Computed values

At the optPBE-vdW level, Ba2LaAcO4I2 [Amm2, No. 38] shows a formation energy of -3.1 eV/atom.